Calculated properties

Compound & Symmetry & Method & Result \\
\hline
Cu5ZnIn2 & P4/mmm & r2SCAN & states at the Fermi level per eV per atom of its element (Cu 3d) 0.069; states at the Fermi level per eV per atom of its element (Zn 3d) 0.007; states at the Fermi level per eV per atom of its element (In 5s) 0.061; states at the Fermi level per eV per atom of its element (In 5p) 0.37 \\
As2 Bi2 In1 Pd7 & C2/m & r2SCAN & states at the Fermi level per eV per atom of its element (As 4p) 0.53 \\